Simulation summary

At the PBE level, a neutral Si monovacancy in Si3Ge5 in #215 (32-atom supercell) shows a mean outward shift of the defect site's first shell of neighbours of -0.254 Å and a largest shift of a host atom of 0.349 Å. At the PBE level, a neutral Si vacancy (site 2 of 4) in GeSi4 in C2/m (30-atom cell) shows a mean outward shift of the defect site's first shell of neighbours of -0.196 Å and a largest shift of a host atom of 0.278 Å. According to PBEsol, a neutral W vacancy in ZrWC in P3m1 (27-atom cell) has a mean outward shift of the defect site's first shell of neighbours of 0.063 Å and a largest shift of a host atom of 0.084 Å. According to r2SCAN, a neutral Au monovacancy in Ga2InAu2 in #194 (30-atom supercell) has a mean outward shift of the defect site's first shell of neighbours of -0.172 Å and a largest shift of a host atom of 0.315 Å.